{"formula": "SrCaMn2Bi2H2 (112) surface", "sg": "No. 51", "xc": "DFT-r2SCAN", "ionization potential (IP) [eV]": 3.6}
{"formula": "HgIn2SnP4 (103) surface", "sg": "No. 121", "xc": "DFT-r2SCAN", "ionization potential (IP) [eV]": 5.1}
{"formula": "LiCu2VS4 (001) surface", "sg": "No. 111", "xc": "DFT-r2SCAN", "ionization potential (IP) [eV]": 5.0}
{"formula": "Mg8Ni3Mn2O13 (21-2) surface", "sg": "No. 2", "xc": "r2SCAN+U", "ionization potential (IP) [eV]": 3.9}
{"formula": "Ba6N2Se3 (11-20) surface", "sg": "No. 167", "xc": "DFT-r2SCAN", "ionization potential (IP) [eV]": 3.6}
{"formula": "K2ZnSiS4 (001) surface", "sg": "No. 70", "xc": "DFT-r2SCAN", "ionization potential (IP) [eV]": 5.0}
{"formula": "WO3", "sg": "P21/c", "case": "(011) surface", "xc": "DFT-r2SCAN", "ionization potential (IP) [eV]": 8.2}
{"formula": "CsTaW2N6 (110) surface", "sg": "No. 141", "xc": "DFT-r2SCAN", "ionization potential (IP) [eV]": 4.6}
{"formula": "BeGeAs2", "sg": "I-42d", "case": "(110) surface", "xc": "r2SCAN+rVV10", "ionization potential (IP) [eV]": 5.3}
{"formula": "Y2Sn2O5S2", "sg": "I4/mmm", "case": "(001) surface", "xc": "r2SCAN+rVV10", "ionization potential (IP) [eV]": 6.8}
{"formula": "chalcopyrite silver gallium telluride (110) surface", "xc": "r2SCAN+rVV10", "ionization potential (IP) [eV]": 5.4}
{"formula": "Rb2BrCl5 (010) surface", "sg": "No. 11", "xc": "r2SCAN+rVV10", "ionization potential (IP) [eV]": 6.7}
{"formula": "AlGe2AsO8 (010) surface", "sg": "No. 71", "xc": "DFT-r2SCAN", "ionization potential (IP) [eV]": 8.2}
{"formula": "Sc2Al4WO12 (11-20) surface", "sg": "No. 148", "xc": "DFT-r2SCAN", "ionization potential (IP) [eV]": 7.1}
{"formula": "BaSbO3", "sg": "Fm-3m", "case": "(111) surface", "xc": "DFT-r2SCAN", "ionization potential (IP) [eV]": 4.0}
{"formula": "Ca2Ge3O8 (31-1) surface", "sg": "No. 12", "xc": "DFT-r2SCAN", "ionization potential (IP) [eV]": 6.8}
{"formula": "TlHg2Cl5 (100) surface", "sg": "No. 11", "xc": "r2SCAN+rVV10", "ionization potential (IP) [eV]": 6.8}
{"formula": "NaMn2FeO6 (001) surface", "sg": "No. 12", "xc": "r2SCAN+U", "ionization potential (IP) [eV]": 4.5}
{"formula": "NaNbO3", "sg": "Pmc21", "case": "(100) surface", "xc": "DFT-r2SCAN", "ionization potential (IP) [eV]": 5.6}
{"formula": "LaScP2O2N4 (010) surface", "sg": "No. 15", "xc": "DFT-r2SCAN", "ionization potential (IP) [eV]": 4.9}
{"formula": "ZnCoS2", "sg": "P-4m2", "case": "(112) surface", "xc": "DFT-r2SCAN", "ionization potential (IP) [eV]": 5.7}
{"formula": "Ca3HfSn2N6 (01-14) surface", "sg": "No. 164", "xc": "r2SCAN+rVV10", "ionization potential (IP) [eV]": 3.8}
{"formula": "Cs2KTlF6 (110) surface", "sg": "No. 225", "xc": "r2SCAN+rVV10", "ionization potential (IP) [eV]": 7.4}
{"formula": "NiPtS2", "sg": "Pmna", "case": "(111) surface, no spin", "xc": "DFT-r2SCAN", "ionization potential (IP) [eV]": 5.4}
{"formula": "silicon carbide (SiC)", "sg": "No. 136", "case": "(100)-oriented surface", "xc": "DFT-r2SCAN", "ionization potential (IP) [eV]": 5.5, "measured": "SiC (phase not stated): ionisation energy = 6.5 eV (approximate value)"}
{"formula": "ruthenium disulfide (RuS2)", "sg": "No. 58", "case": "(101)-oriented surface", "xc": "DFT-r2SCAN", "ionization potential (IP) [eV]": 4.9}
{"formula": "Ga3AlP4 (102) surface", "sg": "No. 121", "xc": "DFT-r2SCAN", "ionization potential (IP) [eV]": 5.7}
{"formula": "Al2SbAs", "sg": "I-42d", "case": "(110) surface", "xc": "r2SCAN+rVV10", "ionization potential (IP) [eV]": 5.3}
{"formula": "RhPS (100) surface", "sg": "No. 198", "xc": "r2SCAN+rVV10", "ionization potential (IP) [eV]": 5.3}
{"formula": "Cd4AsP3 (001) surface", "sg": "No. 4", "xc": "r2SCAN+rVV10", "ionization potential (IP) [eV]": 4.7}
{"formula": "CdTe2 (100) surface", "sg": "No. 205", "xc": "r2SCAN+rVV10", "ionization potential (IP) [eV]": 4.8}
{"formula": "germanium telluride (GeTe)", "sg": "No. 62", "case": "(100)-oriented surface", "xc": "r2SCAN+rVV10", "ionization potential (IP) [eV]": 4.5}